{"compound": "bare Mo(110)", "system": "reaction Ru(tmm)(CO)3 → C7H5O3Ru* + H* (by C-H scission; Ru(tmm)(CO)3 = tricarbonyl(trimethylenemethane)ruthenium) at a full inhibitor layer of (dimethylamino)trimethylsilane (bound by SiMe3(NMe2) → SiC5H14N* + ½ H2; 2.0 per nm²), 1.54 nm² cell", "method": "r2SCAN+rVV10", "remark": "not checked against measurements; the top may be a constrained point on the way into the layer", "transition-state level, with the zero of energy at the separated reactants [eV]": 0.12, "ETS(inhibited) − ETS(uninhibited), each at its best site [eV]": 5.30}
{"compound": "amorphous MoO₃ surface bearing 4.1 OH groups per square nanometer, a model of the native oxide on Mo metal", "system": "reaction [C4H9S]* + MoO2Cl2 → Cl* + [C4H9S]MoO2Cl at a full inhibitor layer of butanethiol (bound by BuSH + OH* → C4H9S* + H2O; 4.1 per nm²), less one molecule per cell,, supercell area of 1.46 nm²", "method": "optB88-vdW//r2SCAN+rVV10", "remark": "not checked against measurements; from a constrained structure, not a true saddle; one patch of a glass that a learned potential made", "transition-state level, with the zero of energy at the separated reactants [eV]": 0.12, "activation barrier from the adsorbed state [eV]": 1.19}
{"compound": "non-crystalline HfO₂ with 6.7 surface OH groups per square nanometer", "system": "reaction O-[C3H9Si]* + Hf(MeCp)2Me2 → O-Hf(MeCp)2Me* + [C3H9Si]Me (Hf(MeCp)2Me2 = dimethylbis(methylcyclopentadienyl)hafnium) at a full inhibitor layer of (dimethylamino)trimethylsilane (bound by SiMe3(NMe2) + H* → SiC3H9* + C2H7N; 2.5 per nm²), less one molecule per cell,, supercell area of 1.19 nm²", "method": "rev-vdW-DF2//r2SCAN+rVV10", "remark": "not checked against measurements; a higher saddle may lie on the way; an unconfirmed saddle; one patch of a glass that a learned potential made", "transition-state level, with the zero of energy at the separated reactants [eV]": 2.48, "activation barrier from the adsorbed state [eV]": 3.37}
{"compound": "methylated amorphous SiO2 (a model of SiOCH), with 2.8 Si-CH3 and 1.4 OH per nm²", "system": "reaction [C4H12NSi]* + Ru(dmbd)(CO)3 → [C4H12NSi]Ru(dmbd)(CO)2* + CO (Ru(dmbd)(CO)3 = tricarbonyl(2,3-dimethylbutadiene)ruthenium) at a full inhibitor layer of bis(dimethylamino)dimethylsilane (bound by SiMe2(NMe2)2 + H* → SiC4H12N* + C2H7N; 0.7 per nm²), 1.45 nm² cell", "method": "ωB97M-V//r2SCAN+rVV10", "remark": "not checked against measurements; an unconfirmed saddle; one patch of a glass that a learned potential made; the slab may have a lower form", "transition-state level, with the zero of energy at the separated reactants [eV]": 1.16, "activation barrier from the adsorbed state [eV]": 1.84}
{"compound": "amorphous Si3N4 with 4.3 NH2 and 4.3 NH per nm²", "system": "reaction N-[C2H6ClSi]* + Ru(EtCp)2 → N-Ru(EtCp)* + [C2H6ClSi]EtCp (Ru(EtCp)2 = bis(ethylcyclopentadienyl)ruthenium) at a full inhibitor layer of dichlorodimethylsilane (bound by SiMe2Cl2 + H* → SiC2H6Cl* + HCl; 2.6 per nm²), 1.16 nm² cell", "method": "optB88-vdW//r2SCAN+rVV10", "remark": "not checked against measurements; from a constrained structure, not a true saddle; its edge-sharing tetrahedra may be unusually reactive; one patch of a glass that a learned potential made; the slab has a lower form", "transition-state level, with the zero of energy at the separated reactants [eV]": 5.15, "activation barrier from the adsorbed state [eV]": 6.24}
{"compound": "bare Ru(0001) surface", "system": "reaction MoCl5 → MoCl4* + Cl* at a full inhibitor layer of (dimethylamino)trimethylsilane (bound by SiMe3(NMe2) → SiC5H14N* + ½ H2; 1.9 per nm²), less one molecule per cell,, supercell area of 1.57 nm²", "method": "optB88-vdW//r2SCAN+rVV10", "remark": "not checked against measurements; its electronic state is in doubt", "transition-state level, with the zero of energy at the separated reactants [eV]": -4.94, "activation barrier from the adsorbed state [eV]": 0.43, "ETS(inhibited) − ETS(uninhibited), each at its best site [eV]": 0.02}
{"compound": "bare TiN(100) surface", "system": "reaction RuCp2 → C10H9Ru* + H* (by C-H scission, on the surface's metal atoms; RuCp2 = bis(cyclopentadienyl)ruthenium) at a full inhibitor layer of acetic acid (bound by AcOH → C2H3O2* + ½ H2; 5.6 per nm²), less one molecule per cell,, supercell area of 1.78 nm²", "method": "optB88-vdW//r2SCAN+rVV10", "remark": "not checked against measurements; from a constrained structure, not a true saddle", "transition-state level, with the zero of energy at the separated reactants [eV]": 0.36, "activation barrier from the adsorbed state [eV]": 1.59, "ETS(inhibited) − ETS(uninhibited), each at its best site [eV]": -0.31}
{"compound": "bare Cu(111)", "system": "reaction Ru(tmm)(CO)3 → Ru(tmm)(CO)2* + CO* (Ru(tmm)(CO)3 = tricarbonyl(trimethylenemethane)ruthenium) at a full inhibitor layer of diethyl sulfide (bound by Et2S → C4H9S* + ½ H2; 2.7 per nm²), less one molecule per cell,, 1.48 nm² cell", "method": "rev-vdW-DF2//r2SCAN+rVV10", "remark": "not checked against measurements; the inhibitors move aside, over an unknown barrier", "transition-state level, with the zero of energy at the separated reactants [eV]": 0.18, "activation barrier from the adsorbed state [eV]": 0.40, "ETS(inhibited) − ETS(uninhibited), each at its best site [eV]": 0.24, "ΔE_rxn (separated reactants → adsorbed products) [eV]": -0.52}